First-principles data

Compound; Symmetry; Case; Theory; Remark; Result
CaGeF6; Fm-3m; electrons as charge carriers; HSE06 + SOC; -; "thermoelectric power at 900 K and a carrier density of 1e+18 cm⁻³ -580 μV/K; thermoelectric power at 900 K and a carrier density of 1e+19 cm⁻³ -383 μV/K; thermoelectric power at 900 K and a carrier density of 1e+20 cm⁻³ -194 μV/K; thermoelectric power at 900 K and a carrier density of 1e+21 cm⁻³ -59 μV/K"
Ba4Nb2WO12; R3m; -; r2SCAN meta-GGA; without LO-TO splitting; highest optical phonon frequency at Γ 872 1/cm
RbBiS2; R-3m; -; r2SCAN and r2SCAN+rVV10; -; static dielectric constant κ 41.8
Zn2TeSe; I-42d; 300 K; r2SCAN+rVV10; -; "lattice thermal conductivity 12 W/(m K); phonon thermal conductivity of the isotopically pure crystal 12 W/(m K); lattice thermal conductivity of a polycrystal with 100 nm grains 5.3 W/(m K); lattice heat diffusivity 7.4 mm²/s; heat capacity at constant volume (Cv) 1.57 MJ/(m³ K); heat-capacity-weighted anharmonic linewidth-to-frequency ratio in percent 0.95"